{"formula": "AgNb13O33 (silver niobium oxide)", "sg": "C2", "xc": "r²SCAN shifted to the HSE06 gap", "onset of direct absorption at 1 per μm [eV]": 3.36, "calculated onset above band gap [eV]": 0.24, "onset of direct absorption at 10 per μm [eV]": 4.58, "direct absorption at 589 nm [per μm]": 0.00, "efficiency of an ideal solar cell 0.5 μm thick by direct absorption [%]": 1.2}
{"formula": "Pb2(PO4)I", "sg": "P21/c", "xc": "r²SCAN shifted to the HSE06 gap", "onset of direct absorption at 1 per μm [eV]": 4.01, "calculated onset above band gap [eV]": 0.24, "onset of direct absorption at 10 per μm [eV]": 4.35, "direct absorption at 589 nm [per μm]": 0.00, "efficiency of an ideal solar cell 0.5 μm thick by direct absorption [%]": 0.0}
{"formula": "Lu2Ge2O7", "sg": "P41212", "xc": "r²SCAN shifted to the HSE06 gap", "onset of direct absorption at 1 per μm [eV]": 5.70, "calculated onset above band gap [eV]": 0.05, "onset of direct absorption at 10 per μm [eV]": 6.63, "direct absorption at 589 nm [per μm]": 0.00, "efficiency of an ideal solar cell 0.5 μm thick by direct absorption [%]": 0.0}
{"formula": "CaTiO3 (calcium titanium oxide)", "sg": "Imma", "xc": "r²SCAN shifted to the HSE06 gap", "onset of direct absorption at 1 per μm [eV]": 4.03, "calculated onset above band gap [eV]": 0.28, "onset of direct absorption at 10 per μm [eV]": 4.23, "direct absorption at 589 nm [per μm]": 0.00, "efficiency of an ideal solar cell 0.5 μm thick by direct absorption [%]": 0.0}
{"formula": "C9H13NO2S", "sg": "P21", "xc": "r²SCAN+rVV10 shifted to the HSE06 gap", "onset of direct absorption at 1 per μm [eV]": 5.03, "calculated onset above band gap [eV]": 0.00, "onset of direct absorption at 10 per μm [eV]": 5.08, "direct absorption at 589 nm [per μm]": 0.00, "efficiency of an ideal solar cell 0.5 μm thick by direct absorption [%]": 0.0}
{"formula": "Sr2ZnF6 (strontium zinc fluoride)", "sg": "Cmce", "xc": "r²SCAN shifted to the HSE06 gap", "onset of direct absorption at 1 per μm [eV]": 8.20, "calculated onset above band gap [eV]": 0.95, "onset of direct absorption at 10 per μm [eV]": 8.87, "direct absorption at 589 nm [per μm]": 0.00, "efficiency of an ideal solar cell 0.5 μm thick by direct absorption [%]": 0.0}
{"formula": "Rb3Pm2DyO6 (rubidium promethium dysprosium oxide)", "sg": "C2/m", "xc": "r²SCAN shifted to the HSE06 gap", "remark": "4f levels left out", "onset of direct absorption at 1 per μm [eV]": 5.02, "calculated onset above band gap [eV]": 0.09, "onset of direct absorption at 10 per μm [eV]": 5.35, "direct absorption at 589 nm [per μm]": 0.00, "efficiency of an ideal solar cell 0.5 μm thick by direct absorption [%]": 0.0}
{"formula": "Sr2Zn(SeO3)3", "sg": "P-1", "xc": "r²SCAN shifted to the HSE06 gap", "onset of direct absorption at 1 per μm [eV]": 5.51, "calculated onset above band gap [eV]": 0.07, "onset of direct absorption at 10 per μm [eV]": 5.96, "direct absorption at 589 nm [per μm]": 0.00, "efficiency of an ideal solar cell 0.5 μm thick by direct absorption [%]": 0.0}